formula; symmetry; system; functional; remark; result
VSnS2Se2; Pm, #6; bismuth dopant on a tin site (next to 1 S and 5 Se), 12.5% Bi-doped; rVV10; doubtful: the cells may differ in a second way, such as a distortion that only some of them made, so their differences needn't come from the stated change; "electronic density of states near the Fermi level (within about 0.4 eV) 0.493 states/eV per atom; degree of spin polarisation around EF 34.75 %; M_tot per cell 5.224 μB; highest spin moment of any atom 1.122 μB"
Ca3Ni4Sn4; I-43m; neutral Ca-on-Sn antisite, 33-atom cell; r²SCAN; -; electronic density of states near the Fermi level (within about 0.4 eV) 0.584 states/eV per atom
Ti3VTe6; R-3, #148; neutral vanadium antisite on the titanium site (6-fold site), supercell of 30 atoms; r²SCAN; -; "electronic density of states near the Fermi level (within about 0.4 eV) 0.554 states/eV per atom; degree of spin polarisation around EF 58.46 %; M_tot per cell 15.92 μB; highest spin moment of any atom 2.504 μB"
ordered CaHf0.5Zr0.5Sb2; P2/m, #10; arsenic dopant on an antimony site (next to 3 Ca, 1 Hf and 2 Zr), 1 of 16 replaced; HSE06; -; electronic density of states near the Fermi level (within about 0.4 eV) 0.163 states/eV per atom
Ag3In4Sn; P3m1, #156; neutral interstitial nitrogen, supercell of 32 atoms; BLYP; doubtful; electronic density of states near the Fermi level (within about 0.4 eV) 0.366 states/eV per atom
CoNiCuAl2; P3m1, #156; neutral native cobalt interstitial, supercell of 30 atoms; r2SCAN-L; -; electronic density of states near the Fermi level (within about 0.4 eV) 0.624 states/eV per atom
La3GaO; P4/mmm, #123; -; v2-sregTM; -; electronic density of states near the Fermi level (within about 0.4 eV) 0.895 states/eV per atom
Ca3AuSn3Ge2; P31m; neutral Sn vacancy, 27-atom cell; N12; -; electronic density of states near the Fermi level (within about 0.4 eV) 0.396 states/eV per atom
BaPdBiSb; P2_1/m, #11; -; optPBE-vdW; -; electronic density of states near the Fermi level (within about 0.4 eV) 0.415 states/eV per atom
Co3CuSn6; P3m1, #156; -; r²SCAN; -; "electronic density of states near the Fermi level (within about 0.4 eV) 0.547 states/eV per atom; mixing energy relative to Cu2Sn3 and Co2Sn3 in the P63/mmc structure -19.86 meV atom⁻¹"
FePt2Cu; Pmmm, #47; -; GAM; -; "electronic density of states near the Fermi level (within about 0.4 eV) 0.750 states/eV per atom; highest spin moment of any atom 3.344 μB"
WTiMo2Te8; P-6m2, #187; antimony dopant on a tellurium site (site 1 of 4), 1 of 24 replaced; optB86b-vdW; -; electronic density of states near the Fermi level (within about 0.4 eV) 0.376 states/eV per atom
ordered Ba1.5Ca0.5LaN2; Pm, #6; -; r2SCAN+D3(BJ); -; "electronic density of states near the Fermi level (within about 0.4 eV) 0.285 states/eV per atom; mixing energy relative to Ca2LaN2 and Ba2LaN2 in the R-3m structure 8.423 meV atom⁻¹"
ordered Zr0.5Ti0.5WSi4; C222, #21; -; PBEsol; -; electronic density of states near the Fermi level (within about 0.4 eV) 0.347 states/eV per atom
La8As3P3N; R-3m, #166; selenium dopant on a phosphorus site, 1 of 6 replaced; HSE03; -; electronic density of states near the Fermi level (within about 0.4 eV) 0.525 states/eV per atom
SrMg4Y3; P4/mmm, #123; silver dopant on a magnesium site, 1 of 16 replaced; r²SCAN; -; electronic density of states near the Fermi level (within about 0.4 eV) 0.903 states/eV per atom
Nb2CP MAX phase; -; neutral carbon monovacancy, supercell of 32 atoms; PBEsol; -; electronic density of states near the Fermi level (within about 0.4 eV) 0.324 states/eV per atom
Sn3Ge2Si7; Cm, #8; neutral silicon monovacancy (site 3 of 7), supercell of 36 atoms; HSE06; -; electronic density of states near the Fermi level (within about 0.4 eV) 0.077 states/eV per atom
LaThPt4Si4; Cmmm, #65; -; HSE06; -; electronic density of states near the Fermi level (within about 0.4 eV) 0.412 states/eV per atom
La2Rh3Ge; R-3m, #166; neutral rhodium monovacancy, supercell of 24 atoms; OFR2; -; electronic density of states near the Fermi level (within about 0.4 eV) 0.582 states/eV per atom
ordered LaGa0.5Al2.5; Amm2, #38; silicon dopant on a gallium site, 1 of 4 replaced; AM05; -; electronic density of states near the Fermi level (within about 0.4 eV) 0.331 states/eV per atom
TaCrMo4C4; P2/m, #10; -; HSE06; -; "electronic density of states near the Fermi level (within about 0.4 eV) 0.385 states/eV per atom; degree of spin polarisation around EF 2.20 %; highest spin moment of any atom 2.517 μB"
TiMo5Pt2; P-4m2, #115; -; OFR2; -; electronic density of states near the Fermi level (within about 0.4 eV) 1.020 states/eV per atom
Ca2Zn3InGa4; P-4m2, #115; -; MGGAC; -; electronic density of states near the Fermi level (within about 0.4 eV) 0.286 states/eV per atom